DFT results

Crystal  Space group  System  Method  Result
Ir2PdSn4  R-3m  -  DFT (PBEsol)  DOS within ~0.2 eV of E_F 0.420 states/eV per atom; G_H 46.07 GPa; isotropic Young's modulus in the Voigt–Reuss–Hill (VRH) scheme 124.2 GPa; C11 179.8 GPa; C12 122.3 GPa; C13 98.36 GPa
MoP4TaW2(11-20) slab  P-6m2  6.5 Å thick  HISS  DOS within ~0.2 eV of E_F 0.505 states/eV per atom